First-principles data

| Crystal | Space group | System | Functional | Remark | Result |
|---|---|---|---|---|---|
| MoWS4 | C2/m | two-dimensional crystal, 1-layer-thick film | DFT-PBE | - | ionisation energy 5.8 eV |
| C49 ZrSi2 | - | neutral vacancy on the silicon sublattice (next to 4 Si and 4 Zr), 54-atom cell, Si-rich growth conditions | SevenNet-0 (machine-learned potential) | - | formation energy 1.6 eV |
| Ta2ZnS4 | P-3m1 | - | PBE+D3(BJ) | - | a-axis lattice constant 3.361 Å; unit-cell parameter c 12.05 Å; mass density 7.825 g/cm3; mean NN distance 2.473 Å; average layer-to-layer distance 12.05 Å |
| NaLiTa2O6 | R3 | - | SevenNet-0 (machine-learned potential) | - | Hill-averaged shear modulus G_H 31.34 GPa; Young's modulus (Voigt–Reuss–Hill average) 81.76 GPa; stiffness matrix element C11 179.7 GPa; stiffness matrix element C12 87.81 GPa; stiffness matrix element C13 22.64 GPa; stiffness matrix element C33 80.83 GPa |
| zinc-blende TaC | - | (110) face, t_film = 5.1 Å | DFT (r2SCAN) | - | calculated E_g 0.0 eV |
| monoclinic InSe | - | - | PBE+D3(BJ) | - | volume per atom 26 Å³ per atom |
| ScInN2 | P4/mmm | (110) face, t_film = 6.8 Å | DFT (r2SCAN) | doubtful: the gap is so narrow that the bands may be crossed or inverted | calculated E_g 0.1 eV |
| ZnTiAs2S8 | C2 | two-dimensional crystal, 2L | rev-vdW-DF2 | - | ionisation energy 6.1 eV |
| CsI | - | (001) thin film, thickness ≈ 8 Å, Tl substituted for the outermost Cs | DFT (r2SCAN) | - | calculated min. direct gap 3.493 eV |
| YAlO3 | R-3c | (11-20) face, t_film = 8.0 Å | RPBE | - | E_vac − E_CBM 2.2 eV |
| Sn9Se16Cl2 | R3m | far configuration | r2SCAN+D3(BJ) | doubtful | pair interaction energy E_int (negative values indicate attraction) 0.106 eV |
| SnPtTe4 | - | (110) thin film, ~11 Å thick ({100} of the parent cubic lattice), outermost Pt replaced by Zr | DFT-PBEsol | - | E_vac − E_CBM 4.6 eV |
| SnF4 | I4/mmm | two-dimensional crystal, 1-layer-thick film | HSE06@PBE | - | calculated min. direct gap 6.644 eV |
| WSiC2 | R3m | (11-20) face, t_film = 7.8 Å | DFT-PBE | - | mean NN distance 1.897 Å; film thickness t from the outermost nuclear positions 6.527 Å; shortest interatomic distance 1.807 Å |
| 1T-TiS2 | - | neutral vacancy on the titanium sublattice, biaxially strained by +1.5% in the (0001) plane, supercell of 27 atoms, sulfur-rich | MACE-MPA-0 (machine-learned potential) | doubtful: it includes the strain energy of another functional's geometry | formation energy 2.8 eV |
| CoNiAl2 | P4/mmm | - | DFT (r2SCAN) | - | DOS near E_F (about ±0.2 eV) 0.526 states/eV per atom; mean carrier speed at the Fermi energy 3.982 10⁵ m/s |